HISS + transition-state theory with r2SCAN prefactors run on interstitial H in amorphous In-Ti-O with an In/Ti atomic ratio of 5/1, 155-atom sample no. 1 (remark: a learned potential made the glass; the activation energy is too high, to judge by measurements on In-Ga-Zn oxides; the highest saddle's energy is only estimated) finished: activation energy of diffusion for the defect in the +1 charge state, 100–400 °C = 1.61 eV, Arrhenius pre-exponential of the diffusivity as log10(D_0 in cm²/s), q = +1, T = 100–400 °C = -0.1
HISS + transition-state theory with r2SCAN prefactors run on H interstitial in amorphous In-Ga-Zn-O (In:Ga:Zn = 2:2:1), 168-atom sample no. 8 (remark: a learned potential made the glass; the activation energy is too high, to judge by measurements) finished: activation energy of diffusion for the defect in the +1 charge state, 100–400 °C = 1.03 eV, Arrhenius pre-exponential of the diffusivity as log10(D_0 in cm²/s), q = +1, T = 100–400 °C = -1.7
DD-PBE0 + transition-state theory with r2SCAN prefactors run on interstitial H in amorphous Ga-Zn oxide (Ga:Zn = 1:2), 156-atom sample no. 6 (remark: a learned potential made the glass; the activation energy is too high, to judge by measurements) finished: activation energy of diffusion for the defect in the +1 charge state, 100–400 °C = 1.10 eV, Arrhenius pre-exponential of the diffusivity as log10(D_0 in cm²/s), q = +1, T = 100–400 °C = -1.2
DD-PBE0 + transition-state theory with r2SCAN prefactors run on H interstitial in amorphous In-Ga-Zn-O (In:Ga:Zn = 5:1:3), 168-atom sample no. 4 (remark: a learned potential made the glass; the activation energy is too high, to judge by measurements) finished: activation energy of diffusion for the defect in the +1 charge state, 100–400 °C = 1.02 eV, Arrhenius pre-exponential of the diffusivity as log10(D_0 in cm²/s), q = +1, T = 100–400 °C = -3.2
HSE06 + transition-state theory with r2SCAN prefactors run on interstitial H in amorphous In-Si-O with an In/Si atomic ratio of 14/1, mean over samples (remark: a learned potential made the glass; the activation energy is too high, to judge by measurements on In-Ga-Zn oxides) finished: activation energy of diffusion for the defect in the +1 charge state, 100–400 °C = 1.21 eV
HSE06 + transition-state theory with r2SCAN prefactors run on interstitial H in amorphous In-Ge-O with an In/Ge atomic ratio of 5/1, 155-atom sample no. 3 (remark: a learned potential made the glass; the activation energy is too high, to judge by measurements on In-Ga-Zn oxides) finished: activation energy of diffusion for the defect in the +1 charge state, 100–400 °C = 1.22 eV, Arrhenius pre-exponential of the diffusivity as log10(D_0 in cm²/s), q = +1, T = 100–400 °C = -1.0
HSE06 + transition-state theory with r2SCAN prefactors run on H interstitial in amorphous In-Ga-Mg-O (In:Ga:Mg = 1:1:1), 154-atom sample no. 5 (remark: a learned potential made the glass; the activation energy is too high, to judge by measurements on In-Ga-Zn oxides) finished: activation energy of diffusion for the defect in the +1 charge state, 100–400 °C = 1.95 eV, Arrhenius pre-exponential of the diffusivity as log10(D_0 in cm²/s), q = +1, T = 100–400 °C = 0.3
HISS + transition-state theory with r2SCAN prefactors run on interstitial H in amorphous In-W-O with an In/W atomic ratio of 14/1, 156-atom sample no. 3 (remark: a learned potential made the glass; the activation energy is too high, to judge by measurements on In-Ga-Zn oxides) finished: activation energy of diffusion for the defect in the +1 charge state, 100–400 °C = 1.46 eV, Arrhenius pre-exponential of the diffusivity as log10(D_0 in cm²/s), q = +1, T = 100–400 °C = -1.3